First-principles data

| Formula | Symmetry | Case | Theory | Remark | Result |
|---|---|---|---|---|---|
| AsBa$_2$BrSe$_3$ | Pnma | N dopant on a Se site, Wyckoff 8d, x = 0.21, y = 0.0, z = 0.42 | DD-RSH-CAM | - | transition level above valence band (+1/0) 0.34 eV; transition level below conduction band (+1/0) 2.83 eV; transition level above valence band (0/-1) 1.57 eV; transition level below conduction band (0/-1) 1.61 eV |
| inverse spinel O$_4$SnZn$_2$ | Imma | Sn on the Zn site, crystallographic site 4c, frac. coords. [0.25, 0.25, 0.25] | DFT-HSE06 | further charges may be stable | transition level above valence band (+2/+1) 2.71 eV; transition level below conduction band (+2/+1) 0.11 eV; transition level above valence band (+1/0) 2.79 eV; transition level below conduction band (+1/0) 0.03 eV |
| Ca3Ti2O7 | Cmc21 | O vacancy, site 4a at 0 0.32 0.55 | r2SCAN with HSE06 band edges | further charges may be stable | transition level above valence band (+2/+1) 4.05 eV; transition level below conduction band (+2/+1) 0.01 eV; transition level above valence band (+1/0) 4.06 eV; transition level below conduction band (+1/0) 0.00 eV |
| (1 3 0)-oriented C$_2$Cr$_2$V surface | Cmcm | terminated by V over C | DFT-r2SCAN | - | moment within spheres of topmost atoms (Cr) 2.40 μB |
| (1 0 2)-oriented CuOTeY surface | P4/nmm | terminated by CuO over Te, from the bulk band edges | DFT-HSE06 | - | electron affinity 2.4 eV |
| (1 1 0)-oriented B2 YbZn surface | - | terminated by YbZn over YbZn | DFT-r2SCAN | - | work function 3.2 eV |
| (3 1 1)-oriented rock-salt MgSe surface | - | terminated by a half layer of Mg over Se | DFT-r2SCAN | - | outer atoms move out from slab middle (Mg) -0.54 Å |
| (1 0 1)-oriented Bi$_2$O$_5$Ti surface | Pnma | terminated by a half layer of O over O, Ti, a half layer of O and Bi, from the bulk band edges | DFT-r2SCAN | - | ionization energy 6.6 eV |
| anorthite (Al$_2$CaO$_8$Si$_2$) | P-1 | F dopant on an O site, 2i site at (0.01, 0.07, 0.33) | r2SCAN with HSE06 band edges | - | transition level above valence band (+1/-1) 4.74 eV; transition level below conduction band (+1/-1) 1.98 eV |
| LiNbO3-type ZnTiO3 | R3c | interstitial Ti | r2SCAN with HSE06 band edges | further charges may be stable | unpaired electrons (charge +4) 0.00; unpaired electrons (charge +3) 1; unpaired electrons (charge +2) 0.00 |
| (1 0 1)-oriented AgLaOS surface | P4/nmm | terminated by S over AgO | DFT-r2SCAN | - | surface energy 0.9 J/m2 |
| Ge$_4$La$_3$Li$_4$ | Immm | neutral Li monovacancy, in the lithium-rich limit | DFT-r2SCAN | - | unrelaxed formation energy 1.74 eV |
| Cu2HgSnSeS3 | Cm | (110) surface, ending in Hg over Se | DFT-r2SCAN | - | work function 5.5 eV |
| (1 0 -2)-oriented CuO$_{10}$P$_2$Ti$_2$ surface | P2$_1$/c | terminated by O over O and Ti | DFT-r2SCAN | - | outer atoms move out from slab middle (O) -0.12 Å |
| Si | - | complex formed by the vacancy and Sb on a lattice site | DFT-HSE06 | shallow levels aren't counted | highest stable charge 1 e; lowest stable charge -2 e |
| (1 0 0)-oriented La$_2$MnPt$_3$Si$_4$ surface | P-4m2 | terminated by LaPt$_2$Si$_2$ over LaMnPtSi$_2$ | DFT-r2SCAN | - | work function 4.0 eV |
| (1 1 3)-oriented CuGe$_6$La$_2$ surface | Amm2 | terminated by CuGe$_3$ over 2 La | DFT-r2SCAN | - | work function 3.8 eV |
| K3Ag3As2 | R-3m | O on As's site | r2SCAN+rVV10 with HSE06 band edges | - | zero phonon line (hole capture at charge -1) 1.29 eV; relaxation energy (hole capture at charge -1) 0.26 eV; mean phonon energy (hole capture at charge -1) 23 meV; lower bound on the Huang Rhys factor (hole capture at charge -1) 11.3; classical barrier to nonradiative capture (hole capture at charge -1) 1.02 eV; emission peak if radiative (hole capture at charge -1) 1.03 eV |
| Ni$_{0.75}$Co$_{0.25}$Ta$_2$O$_6$ | P4$_2$/mnm | substitutionally disordered alloy | r2SCAN+U | - | mixing energy 0.1 meV/atom; interaction parameter 0.006 eV per shared site; density 8.39 g/cm³; volume above Vegard's law 0.0 % |
| 4H-CSi | - | C monovacancy, 2a site at (0, 0, 0.19) | DFT-HSE06 | further charges may be stable | transition level above valence band (+2/+1) 1.66 eV; transition level below conduction band (+2/+1) 1.48 eV; transition level above valence band (+1/0) 1.76 eV; transition level below conduction band (+1/0) 1.38 eV; transition level above valence band (0/-2) 2.75 eV; transition level below conduction band (0/-2) 0.39 eV |
| wurtzite BeO | - | complex formed by a B dopant on a Be site and a B dopant on a Be site | DFT-HSE06 | B_Be–B_Be(-6) has rearranged away from the named sites; some electrons of B_Be–B_Be(-6) may be the host's own; B_Be–B_Be(-6) may not be converged; shallow levels aren't counted | lowest stable charge -6 e |
| BaF$_7$GaZn | P2$_1$/c | Tb dopant on a Ba site | r2SCAN with HSE06 band edges | - | unpaired electrons outside 4f shells (charge +1) 0.00; unpaired electrons outside 4f shells (charge 0) 1; unpaired electrons outside 4f shells (charge -1) 0.00 |
| (10-10)-oriented GaMg$_2$ surface | P-62c | terminated by Mg over Mg and 2 Ga | DFT-r2SCAN | - | outer atoms move out from slab middle (Mg) -0.04 Å |
| β-Ga$_2$O$_3$ | - | complex formed by a Ge dopant on a Ga site and a C dopant on an O site | DFT-HSE06 | - | transition level above valence band (+1/0) 3.07 eV; transition level below conduction band (+1/0) 1.12 eV; transition level above valence band (0/-1) 3.41 eV; transition level below conduction band (0/-1) 0.78 eV |